DFT results

amorphous In-Ga-Zn oxide (In:Ga:Zn = 2:1:3), O atom (neighbours Ga at 1.78 Å (which has 4 O), Zn at 1.88 Å (4 O), Zn at 1.97 Å (4 O)), defect-free, quenched sample 7, 1 eV broadening, energy scale calibrated to ZnO's measured peak
functional: LAK with a full core hole on r2SCAN geometries
remark: such values missed their lab check; a learned potential made the glass
O K-edge onset energy (σ = 0.25 Mb): 531.96 eV
normalized first moment of the O K-edge XAS spectrum over 528–548 eV: 538.77 eV
energy of the 1st of 2 peaks in the oxygen K-edge X-ray absorption spectrum: 534.7 eV
O K-edge absorption peak energy (2nd of 2 peaks): 538.2 eV

amorphous Ga-Zn oxide (Ga:Zn = 1:1), O atom (neighbours Ga at 1.81 Å (which has 4 O), Zn at 1.90 Å (4 O), Zn at 1.98 Å (4 O)), defect-free, quenched sample 5, 1 eV broadening, energy scale calibrated to ZnO's measured peak
functional: r2SCAN with half a core hole
remark: such values missed their lab check; a learned potential made the glass
O K-edge onset energy (σ = 0.25 Mb): 532.35 eV
normalized first moment of the O K-edge XAS spectrum over 528–548 eV: 538.89 eV
X-ray energy at which the O K-edge absorption has its only peak: 537.0 eV

amorphous In-Ga-Zn-O (In:Ga:Zn = 4:1:1), O atom (neighbours Zn at 1.97 Å (which has 5 O), In at 2.05 Å (5 O), In at 2.13 Å (6 O)), pristine, quenched model 7, 1 eV broadening, energies calibrated against the measured ZnO peak
functional: LAK with a full core hole on r2SCAN geometries
remark: such values missed their lab check; a learned potential made the glass
O K-edge onset energy (σ = 0.25 Mb): 531.09 eV
normalized first moment of the O K-edge XAS spectrum over 528–548 eV: 538.34 eV
energy of the 1st of 3 peaks in the oxygen K-edge X-ray absorption spectrum: 533.8 eV
O K-edge absorption peak energy (2nd of 3 peaks): 537.8 eV
position of the 3rd of 3 oxygen K-edge X-ray absorption peaks: 546.6 eV

a-InGaZnO$_4$ cooled at a rate of 3 × 10¹² K/s, mean spectrum of 8 random O atoms, pristine, quenched model 5, 1 eV broadening, energies calibrated against the measured ZnO peak
functional: LAK with a full core hole on r2SCAN geometries
remark: such values missed their lab check; a learned potential made the glass
O K-edge onset energy (σ = 0.25 Mb): 531.87 eV
normalized first moment of the O K-edge XAS spectrum over 528–548 eV: 538.54 eV
X-ray energy at which the O K-edge absorption has its only peak: 534.6 eV

a-InZnO (In:Zn = 1:2), O atom (neighbours Zn at 1.89 Å (which has 3 O), Zn at 2.07 Å (4 O), In at 2.29 Å (6 O), In at 2.32 Å (5 O); 2.3 Å from the defect) at an O vacancy (charge 0; the missing O was bonded to 5 Zn; nearest metals Zn at 1.7 Å, Zn at 1.8 Å, Zn at 2.0 Å, Zn at 2.1 Å and Zn at 2.5 Å), spectrum broadened by 1 eV, photon energies calibrated using the experimental ZnO peak
functional: r2SCAN with half a core hole
remark: such values missed their lab check; a learned potential made the glass; it may ionize in a larger cell
O K-edge onset energy (σ = 0.25 Mb): 531.23 eV
normalized first moment of the O K-edge XAS spectrum over 528–548 eV: 538.30 eV
energy of the 1st of 3 peaks in the oxygen K-edge X-ray absorption spectrum: 533.5 eV
O K-edge absorption peak energy (2nd of 3 peaks): 538.2 eV
position of the 3rd of 3 oxygen K-edge X-ray absorption peaks: 544.7 eV

a-InGaO (In:Ga = 2:1), O atom (neighbours Ga at 1.90 Å (which has 5 O), In at 2.13 Å (5 O), In at 2.23 Å (6 O), In at 2.52 Å (7 O)), pristine, quenched model 7, 1 eV broadening, energies calibrated against the measured ZnO peak
functional: r2SCAN with half a core hole
remark: such values missed their lab check; a learned potential made the glass
O K-edge onset energy (σ = 0.25 Mb): 531.51 eV
normalized first moment of the O K-edge XAS spectrum over 528–548 eV: 538.72 eV
energy of the 1st of 3 peaks in the oxygen K-edge X-ray absorption spectrum: 533.2 eV
O K-edge absorption peak energy (2nd of 3 peaks): 537.9 eV
position of the 3rd of 3 oxygen K-edge X-ray absorption peaks: 545.9 eV

a-GaZnO (Ga:Zn = 1:2), O atom (neighbours Ga at 1.83 Å (which has 4 O), Zn at 2.03 Å (4 O), Zn at 2.03 Å (4 O), Zn at 2.11 Å (5 O)), pristine, quenched model 3, 1 eV broadening, energies calibrated against the measured ZnO peak
functional: r2SCAN with a full core hole
remark: such values missed their lab check; a learned potential made the glass
O K-edge onset energy (σ = 0.25 Mb): 532.34 eV
normalized first moment of the O K-edge XAS spectrum over 528–548 eV: 538.57 eV
energy of the 1st of 2 peaks in the oxygen K-edge X-ray absorption spectrum: 535.5 eV
O K-edge absorption peak energy (2nd of 2 peaks): 544.0 eV

amorphous Ga-Zn oxide (Ga:Zn = 1:5), O atom (neighbours Zn at 1.93 Å (which has 4 O), Zn at 1.96 Å (4 O), Zn at 2.06 Å (5 O), Zn at 2.07 Å (5 O)), defect-free, quenched sample 2, 1 eV broadening, energy scale calibrated to ZnO's measured peak
functional: LAK with a full core hole on r2SCAN geometries
remark: such values missed their lab check; a learned potential made the glass
O K-edge onset energy (σ = 0.25 Mb): 531.55 eV
normalized first moment of the O K-edge XAS spectrum over 528–548 eV: 538.72 eV
energy of the 1st of 4 peaks in the oxygen K-edge X-ray absorption spectrum: 533.5 eV
O K-edge absorption peak energy (2nd of 4 peaks): 537.0 eV
position of the 3rd of 4 oxygen K-edge X-ray absorption peaks: 540.5 eV
location of the 4th of 4 maxima in the O K-edge absorption cross-section: 543.0 eV